{"compound": "GdSI", "space_group": "#59", "method": "HSE06+D3(BJ)", "remark": "doubtful: it includes the strain energy of another functional's geometry", "formation energy [eV per atom]": -2.2}
{"compound": "Hf3TiS5Se3", "space_group": "#8", "method": "HSEsol", "computed min. direct gap [eV]": 1.153, "harmonic average of the effective mass of holes over crystal directions [mₑ]": 0.321}
{"compound": "InGa4NAs4", "space_group": "#160", "system": "Al_Ga center (site 1 of 4), 1 out of 16", "method": "PET-OMat-S (machine-learned potential)", "ΔE_sub [eV]": -0.3}
{"compound": "TaNbN2 (100) surface", "space_group": "#44", "system": "8.7 Å thick", "method": "r2SCAN+rVV10", "remark": "doubtful: it includes the strain energy of another functional's geometry", "E_surf [J m-2]": 3.9}
{"compound": "Ti3As", "space_group": "I-4", "system": "V substituting for Ti (next to 2 As and 10 Ti), 1 in 24", "method": "DFT (PBEsol)", "D(E) averaged from about 0.4 eV below to about 0.4 eV above E_F [states/eV per atom]": 0.898}
{"compound": "BaSrAgB2S6", "space_group": "#8", "method": "HSE06 hybrid DFT", "remark": "doubtful: it includes the strain energy of another functional's geometry", "ΔE_mix vs. C2/m Ba2AgB2S6 and C2/m Sr2AgB2S6 [meV atom⁻¹]": 1.948}
{"compound": "NbMoN2", "space_group": "#187", "system": "V_Nb^{0} center, 36-atom supercell", "method": "v2-sregTM", "D(E) averaged from about 0.4 eV below to about 0.4 eV above E_F [states/eV per atom]": 0.360}
{"compound": "VTaNbC3", "space_group": "#156", "system": "Vac_Ta^{0} center (site 2 of 2), 48 atoms per supercell, pure elements as reference", "method": "PET-OMat-S (machine-learned potential)", "defect formation enthalpy ΔH_f [eV]": 3.7}